First-principles data

## Al4NP3 (space group R3m), constrained to the Ga4NP3 lattice
PBE results
computed direct gap E_g,dir: 0.401 eV